Simulation summary

When Hf2FeZn (P4/mmm) is calculated with r2SCAN, the wavelength of the reflectance dip is 540 nm and the dip reflectance is 44 %.
When Cs2Rh2NpS6 (C2/m) is calculated with r2SCAN+rVV10, the electron band mass is 2.50 m_0.
When Bi2FeGaO6 (P21/c) is calculated with r2SCAN+U, the E_f is -1.61 eV/atom.
When Nb2Ge (I4/mmm) is calculated with r2SCAN, the volume per atom is 17.2 Å³/atom.